Simulation summary

## melt-quenched amorphous Co–Hf (84 at.% Co and 16 at.% Hf)
r²SCAN results
remark: a learned potential made the glass; some cells are partly ordered
density: 10.4 g/cm³